Calculated properties

Q: What does r2SCAN meta-GGA give for hexagonal BaAg2Al3 (P6/mmm, no. 191)?
A: The ρ is 5.591 g/cc, the nearest-neighbor distance averaged over all atoms is 2.875 Å, the unit cell dimension a is 5.784 Å, the unit cell dimension c is 4.450 Å and the mean bond length between the Al site and its 8 nearest neighbours is 2.837 Å.

Task: estimate the Tersoff (force field) result for rhombohedral Ge7Si3 (R3m, no. 160) (+0.8% biaxial strain parallel to (11-20)).
Answer: atomic volume 22.1 Å3/atom